Simulation summary

Task: estimate the r²SCAN result for Zr2Ru5SiB2 in P4/mbm.
Answer: D_calc 9.38 g/cm³, energy above the lowest-energy combination of other phases -108 meV atom⁻¹, cohesive energy E_c 6.76 eV/atom and DOS at the Fermi level 0.35 per eV per atom

Task: estimate the r2SCAN+rVV10 result for triclinic CNS2F5 in P-1, No. 2.
Answer: D_calc 2.37 g/cm³, energy above the lowest-energy combination of other phases 324 meV atom⁻¹ and cohesive energy E_c 3.63 eV/atom